crystal, symmetry, method, calculated smallest direct gap [eV]
Hg₃MgTe₄, "P3m1, no. 156", B3PW91, 0.706